First-principles data

When an O atom (bonded to 3 Ga at 1.87 to 1.96 Å) in InGaZnO4 in a low-density amorphous state at 4.75 g/cm³ (defect-free, quenched sample 7) is calculated with HSE06 on r2SCAN geometries (remark: such values missed their lab check; a learned potential made the glass), the ¹⁷O quadrupolar coupling constant C_Q is 5.30 MHz.